DFT results

Within harmonic transition-state theory on optB88-vdW//rev-vdW-DF2, the reaction Ru(cymene)(chd)* → Ru(cyclo[C(C(CH3)2)CHCHC(CH3)CHCH])(chd)* + H* on Ru(0001) precovered with 7.5 O per nm² (1.59 nm² cell, chd: 1,3-cyclohexadiene, cymene: p-cymene) (remark: the same calculation in rev-vdW-DF2 missed its lab check on clean surfaces' barriers; any barrier to entering the layer is left out; may be too fast, as any rise to the separated fragments isn't counted) is found to have a log10(s$_r$) at 300 °C, with s$_r$ the reactive sticking coefficient without blocking by the layer of 0.0.
Within harmonic transition-state theory on RPBE//rev-vdW-DF2, the reaction (CH3)2NNH2* → N(CH3)2* + NH2* on Ir(111) precovered with 1.9 (MeCp) per nm² (1.61 nm² cell) (remark: any barrier to entering the layer is left out; may be too fast, as any rise to the separated fragments isn't counted) is found to have a log10(s$_r$) at 300 °C, with s$_r$ the reactive sticking coefficient without blocking by the layer of -10.9.
Within harmonic transition-state theory on RPBE//rev-vdW-DF2, the reaction Mo(N(CH$_3$)$_2$)4* → Mo(N(CH$_3$)$_2$)3* + N(CH$_3$)$_2$* on Mo(321) precovered with 10.8 H per nm² (1.67 nm² cell) (remark: may be too fast, as any rise to the separated fragments isn't counted) is found to have a log10(s$_r$) at 300 °C, with s$_r$ the reactive sticking coefficient without blocking by the layer of -16.9.
Within harmonic transition-state theory on RPBE//rev-vdW-DF2, the reaction Rh(cod)(Cp)* → Rh(cod)* + (Cp)* on Rh(111) precovered with 5.7 NH per nm² (1.57 nm² cell, cod: 1,5-cyclooctadiene) (remark: the barrier may be too high, as the path starts above the reactants' lowest state; a lower path may have been missed; may be too fast, as any rise to the separated fragments isn't counted) is found to have a log10(s$_r$) at 300 °C, with s$_r$ the reactive sticking coefficient without blocking by the layer of -34.4.
the reaction SiH3CH3* → CH3* + SiH3* on Si-terminated CoSi2(111) precovered with 5.4 Co per nm² (1.12 nm² cell) was studied in harmonic transition-state theory on optB88-vdW//rev-vdW-DF2 (remark: the same calculation in rev-vdW-DF2 missed its lab check on clean surfaces' barriers; only an estimate, as no saddle converged), where its log10 of the reaction probability per incident gas molecule at 300 °C equals 0.0.
Within harmonic transition-state theory on r2SCAN+rVV10//rev-vdW-DF2, the reaction Ti(N(CH3)2)2Cl2* → Ti(N(CH3)2)2Cl* + Cl* on Si-terminated C54-TiSi2(111) precovered with 13.9 H per nm² (1.36 nm² cell) (remark: the same calculation in rev-vdW-DF2 missed its lab check on clean surfaces' barriers; the surface itself rearranges; may include a further rebuilding of the surface; any barrier to entering the layer is left out; may be too fast, as any rise to the separated fragments isn't counted) is found to have a log10(s$_r$) at 300 °C, with s$_r$ the reactive sticking coefficient without blocking by the layer of -10.0.